Computed values

1. single interstitial Ag atom in a-Ru46W28N26, initially placed in the largest voids and relaxed, averaged over sites: DFT (r2SCAN) (remark: a learned potential made the glass) Bader charge of Ag (at the easiest hop's saddle) 0.06 e, Bader volume of Ag (at the easiest hop's saddle) 16.2 Å³, magnetic moment of Ag (at the easiest hop's saddle) 0 μB, distance from Ag to its nearest atom (at the easiest hop's saddle) 2.29 Å
2. iridium monosilicide (#62), vacancy-mediated silver diffusion, at a Si lattice site with a paired Si vacancy, cell axes ordered b < a < c: DFT (r2SCAN) Bader charge of Ag (at the transition state) -0.03 e, magnetic moment of Ag (at the transition state) 0 μB, relaxation volume (at the transition state) 5.0 Å³, shortest Ag-Si distance (at the transition state) 2.36 Å, shortest Ag-Ir distance (at the transition state) 2.59 Å